First-principles data

In2AlSb3 (space group Pmmn)
functional: TM
average DOS within approximately ±0.4 eV of the Fermi level: 0.353 states/eV per atom

Zr2TiNi (space group P4mm)
functional: MACE-MPA-0 (machine-learned potential)
elastic stiffness coefficient c44: 38.28 GPa
VRH Poisson's ratio: 0.370
polycrystalline longitudinal sound velocity: 4.716 km/s
transverse elastic wave velocity in the polycrystal: 2.141 km/s
Θ_D (elastic): 273.2 K

NbFeNiGa (space group F-43m)
functional: PBEsol
length of lattice vector a: 5.907 Å

Hf4AuGeN2 (space group P-6m2), neutral Au vacancy, calculated in a cell of 32 atoms
functional: OFR2
average DOS within approximately ±0.4 eV of the Fermi level: 0.428 states/eV per atom

Re3S3Se2Te (space group Cm)
functional: r2SCAN+rVV10
average DOS within approximately ±0.4 eV of the Fermi level: 0.353 states/eV per atom

AgNCO (space group Cmcm), Zn on the Ag site, with 12.5% zinc
functional: r2SCAN+D3(BJ)
length of lattice vector a: 3.381 Å
lattice parameter b: 10.81 Å
unit-cell parameter c: 6.143 Å
mean dopant-site bond length (CN = 2): 1.979 Å
lattice volume change on a per-atom basis: -4.723 %

Mg4AgGa5 (space group P4/mmm), (101)-oriented surface, 8.9 Å thick layer
functional: LDA
remark: doubtful: it includes the strain energy of another functional's geometry
surface energy per unit area: 0.94 J/m2

Ni3AlAg2Cu9 (space group Cm)
functional: r2SCAN
average DOS within approximately ±0.4 eV of the Fermi level: 0.465 states/eV per atom
spin polarization P close to the Fermi level: -19.59 %
maximum spin magnetic moment on a single atom: 0.336 μB
enthalpy of mixing ΔH_mix from the R3m end members NiAgCu3 and NiAlCu3: -19.47 meV atom⁻¹